First-principles data

formula	symmetry	functional	Frohlich coupling (hole)	Frohlich coupling (electron)
TiGe2O6	C2/c, monoclinic	r2SCAN	4.5	3.6
ordered Hf0.75Zr0.25O2	I-42m, tetragonal	r2SCAN	3.9	3.0
Mg3ZnO4	Cm	r2SCAN	4.0	1.2
1T-HfS2	P-3m1	r2SCAN	1.8	1.5
Cu3La3Sb4	I-43d, cubic	r2SCAN	0.26	0.14
cadmium germanium nitride	Pna2_1, orthorhombic	r2SCAN	1.5	0.42
Cu2ZnSiSeS3	Cm	r2SCAN	0.66	0.33
Sr2BaO3	P-3m1, trigonal	r2SCAN	5.0	2.8
wurtzite gallium monophosphide	-	r2SCAN	0.22	0.15
ordered Cd0.75Zn0.25S	P-43m, cubic	r2SCAN	1.3	0.56
Cu3PSe4	Pmn21	r2SCAN	0.12	0.051
cadmium(II) sulfide	P6_3mc, hexagonal	r2SCAN	1.3	0.54
In2CdSiAs4	I-42m, tetragonal	r2SCAN	0.24	0.082
InAgP2Se6	P-31c, trigonal	r2SCAN	1.6	0.61
ordered Mg0.25Zn0.75S	P-43m, cubic	r2SCAN	1.3	0.62
PdNdKO3	C2/m, monoclinic	r2SCAN	5.0	2.3